Simulation summary

compound & symmetry & method & NN Au–Zn separation [Å] \\
\hline
tetragonal AuZn & I4_1/amd & r²SCAN & 2.70 \\